[r²SCAN] Pd2ZnIn2 [P4/mbm]: density of states N(E) averaged over approximately EF ± 0.2 eV = 0.236 states/eV per atom
[r²SCAN] Sc2HfPd3Ge3 [Amm2], (110) surface plane, 7.3 Å film: density of states N(E) averaged over approximately EF ± 0.2 eV = 0.562 states/eV per atom
[WC] FeNi2 [I4/mmm], (110) surface, 5.2 Å film: density of states N(E) averaged over approximately EF ± 0.2 eV = 1.183 states/eV per atom, spin polarisation near the Fermi level = -68.57 %, highest spin moment of any atom = 3.102 Bohr magnetons
[HSE12] Y3AuZn2 [P-3m1]: density of states N(E) averaged over approximately EF ± 0.2 eV = 0.504 states/eV per atom
[PBEsol] Sc2Fe3Si [P63/mmc], (10-10) surface plane, 12.7 Å film: density of states N(E) averaged over approximately EF ± 0.2 eV = 0.914 states/eV per atom, spin polarisation near the Fermi level = -9.26 %, highest spin moment of any atom = 2.175 Bohr magnetons
[WC] TiNiP [Pnma], (001) surface plane, 3.4 Å film: density of states N(E) averaged over approximately EF ± 0.2 eV = 1.242 states/eV per atom
[HSE03] NbMo5 [C2/m], (010) surface plane, 6.7 Å film (remark: doubtful): density of states N(E) averaged over approximately EF ± 0.2 eV = 0.764 states/eV per atom
[PBEsol] RuNiAl [Cmcm], (001) surface plane, 5.7 Å film: density of states N(E) averaged over approximately EF ± 0.2 eV = 1.097 states/eV per atom